Relaxed structures from a DFT study of As on Ga's site next to Zn on Ga's site in GaAs (F-43m)

They can include metastable forms, forms that only their symmetry keeps from distorting, and reference structures, such as a clean host or a free molecule. Many lattices were held, and may come from another functional. Learned potentials proposed many of the starting structures, and made any amorphous part.

A supercell with the defect (109 As, 106 Ga and 1 Zn atoms, charge +1), relaxed in r2SCAN:
216
Lattice="0 0 -17.0037 17.0042 0 0 0 -17.0043 0" pbc="T T T"
Ga 14.171 -14.157 -16.965
Ga 5.666 -5.666 -16.998
Ga 2.852 -2.852 -16.953
As 1.443 -15.575 -15.561
As 7.09 -15.586 -15.587
As 12.734 -15.585 -15.597
As 4.244 -12.761 -15.582
As 9.918 -12.753 -15.589
As 15.582 -12.728 -15.582
As 1.418 -9.915 -15.586
As 7.083 -9.923 -15.588
As 12.751 -9.917 -15.588
As 4.252 -7.088 -15.587
As 9.921 -7.083 -15.587
As 15.586 -7.087 -15.587
As 1.418 -4.27 -15.585
As 7.087 -4.254 -15.587
As 12.762 -4.248 -15.577
As 4.272 -1.421 -15.584
As 9.909 -1.417 -15.581
As 15.573 -1.43 -15.584
Ga 14.145 -16.947 -14.156
Ga 5.675 -14.173 -14.173
Ga 11.327 -14.164 -14.165
Ga 2.832 -11.331 -14.172
Ga 8.503 -11.336 -14.17
Ga 14.157 -11.321 -14.156
Ga -0.001 -8.502 -14.168
Ga 5.672 -8.505 -14.169
Ga 11.334 -8.502 -14.169
Ga 2.846 -5.682 -14.158
Ga 8.505 -5.672 -14.168
Ga 14.169 -5.676 -14.17
Ga 0.051 -2.852 -14.152
Ga 5.684 -2.849 -14.156
Ga 11.33 -2.834 -14.174
Ga 8.5 -0.003 -14.164
Ga 16.95 -14.143 -14.147
Ga 2.864 -0.057 -14.14
As 4.246 -15.583 -12.758
As 9.918 -15.587 -12.753
As 1.422 -12.761 -12.76
As 7.084 -12.754 -12.754
As 12.749 -12.751 -12.751
As 4.251 -9.921 -12.753
As 9.918 -9.919 -12.753
As 15.587 -9.916 -12.751
As 1.417 -7.088 -12.752
As 7.086 -7.087 -12.753
As 12.753 -7.085 -12.752
As 9.92 -4.251 -12.752
As 15.583 -4.242 -12.763
As 12.762 -1.42 -12.764
As 15.583 -15.585 -12.735
As 4.255 -4.256 -12.749
As 1.42 -1.421 -12.732
As 7.086 -1.418 -12.749
Ga 11.339 -17 -11.337
Ga 2.831 -14.173 -11.329
Ga 8.502 -14.17 -11.334
Ga 14.156 -14.158 -11.32
Ga 5.669 -11.337 -11.335
Ga 11.332 -11.334 -11.332
Ga 16.999 -11.339 -11.336
Ga 2.835 -8.505 -11.332
Ga 8.503 -8.503 -11.334
Ga 14.168 -8.502 -11.334
Ga 0.006 -5.666 -11.338
Ga 5.674 -5.673 -11.33
Ga 11.337 -5.668 -11.334
Ga 2.848 -2.849 -11.32
Ga 8.506 -2.836 -11.331
Ga 14.172 -2.831 -11.33
Ga -0.002 0 -11.317
Ga 5.668 -0.007 -11.336
As 1.417 -15.586 -9.915
As 7.081 -15.587 -9.923
As 12.752 -15.588 -9.915
As 4.25 -12.754 -9.92
As 9.918 -12.753 -9.919
As 15.587 -12.752 -9.916
As 1.416 -9.923 -9.921
As 7.085 -9.92 -9.919
As 12.752 -9.917 -9.92
As 4.251 -7.087 -9.918
As 9.919 -7.085 -9.919
As 15.588 -7.084 -9.924
As 1.417 -4.254 -9.917
As 7.087 -4.252 -9.917
As 12.753 -4.25 -9.919
As 4.255 -1.418 -9.918
As 9.923 -1.416 -9.921
As 15.586 -1.418 -9.914
Ga 5.67 -14.17 -8.502
Ga 11.332 -14.169 -8.498
Ga 16.998 -14.173 -8.496
Ga 2.834 -11.336 -8.501
Ga 8.503 -11.335 -8.502
Ga 14.166 -11.332 -8.502
Ga 0.001 -8.503 -8.501
Ga 5.67 -8.503 -8.501
Ga 11.335 -8.501 -8.501
Ga 2.836 -5.672 -8.499
Ga 8.505 -5.668 -8.499
Ga 14.172 -5.673 -8.506
Ga 0.001 -2.839 -8.5
Ga 5.673 -2.836 -8.498
Ga 11.34 -2.829 -8.496
Ga 2.84 -0.003 -8.504
Ga 8.502 0.001 -8.502
Ga 14.167 0 -8.493
As 4.251 -15.587 -7.087
As 9.919 -15.589 -7.085
As 15.584 -15.587 -7.081
As 1.415 -12.753 -7.087
As 7.085 -12.753 -7.087
As 12.754 -12.748 -7.089
As 4.251 -9.919 -7.086
As 9.918 -9.918 -7.086
As 15.587 -9.922 -7.083
As 1.417 -7.083 -7.083
As 7.085 -7.085 -7.085
As 12.752 -7.084 -7.086
As 4.252 -4.251 -7.084
As 15.586 -4.258 -7.093
As 9.919 -4.249 -7.085
As 1.423 -1.417 -7.095
As 7.083 -1.417 -7.081
As 12.752 -1.416 -7.079
Ga 5.667 -17 -5.665
Ga 11.353 -16.984 -5.651
Ga 2.839 -14.164 -5.677
Ga 8.506 -14.169 -5.672
Ga 14.143 -14.183 -5.665
Ga 0 -11.344 -5.661
Ga 5.672 -11.334 -5.672
Ga 11.334 -11.338 -5.67
Ga 2.835 -8.502 -5.67
Ga 8.504 -8.501 -5.669
Ga 14.168 -8.504 -5.67
Ga 5.67 -5.668 -5.668
Ga 11.338 -5.665 -5.666
Ga 17 -5.664 -5.668
Ga 2.83 -2.834 -5.675
Ga 8.508 -2.829 -5.664
Ga 14.185 -2.835 -5.672
Ga 16.992 -0.029 -5.679
As 1.407 -15.585 -4.271
As 7.089 -15.588 -4.253
As 4.253 -12.751 -4.255
As 9.915 -12.748 -4.251
As 1.416 -9.917 -4.253
As 7.084 -9.917 -4.252
As 12.753 -9.921 -4.251
As 4.252 -7.085 -4.251
As 9.918 -7.084 -4.252
As 15.586 -7.086 -4.254
As 7.085 -4.25 -4.251
As 12.751 -4.244 -4.254
As 9.925 -1.416 -4.252
As 15.574 -1.408 -4.267
As 12.77 -15.587 -4.234
As 15.579 -12.768 -4.245
As 1.426 -4.248 -4.242
As 4.24 -1.42 -4.242
Ga 2.848 -16.947 -2.86
Ga 11.34 -14.183 -2.861
Ga 16.931 -2.85 -2.892
Zn 14.143 -0.06 -2.861
Ga 0.039 -14.157 -2.834
Ga 5.684 -14.158 -2.848
Ga 2.848 -11.321 -2.847
Ga 8.502 -11.332 -2.838
Ga 14.171 -11.339 -2.834
Ga 5.67 -8.502 -2.836
Ga 11.334 -8.504 -2.836
Ga 17.002 -8.502 -2.838
Ga 2.834 -5.676 -2.835
Ga 8.499 -5.673 -2.833
Ga 14.156 -5.675 -2.848
Ga 5.674 -2.831 -2.832
Ga 11.333 -2.835 -2.82
Ga 8.512 0 -2.837
As 15.554 -15.588 -1.451
As 4.269 -15.585 -1.421
As 9.923 -15.587 -1.42
As 7.088 -12.752 -1.417
As 12.759 -12.768 -1.425
As 1.422 -12.729 -1.422
As 4.253 -9.916 -1.417
As 9.921 -9.922 -1.417
As 15.585 -9.916 -1.42
As 1.417 -7.087 -1.418
As 7.08 -7.084 -1.416
As 12.751 -7.086 -1.418
As 9.911 -4.257 -1.419
As 15.581 -4.262 -1.423
As 4.241 -4.242 -1.421
As 1.42 -1.43 -1.431
As 7.09 -1.418 -1.419
As 12.738 -1.408 -1.43
Ga 2.857 -14.144 -0.055
Ga 14.112 -2.85 -0.073
As 16.998 -16.979 -0.006
Ga 8.508 -14.173 -0.007
Ga 0 -11.318 0
Ga 5.668 -11.339 -0.006
Ga 11.343 -11.344 0
Ga 2.835 -8.502 -0.001
Ga 8.503 -8.503 0.001
Ga 14.166 -8.501 -0.002
Ga 11.336 -5.664 -0.004
Ga 16.997 -5.68 -0.008
Ga 8.504 -2.839 0.001
Ga 5.687 0 -0.002
Ga 11.325 -0.029 -0.012
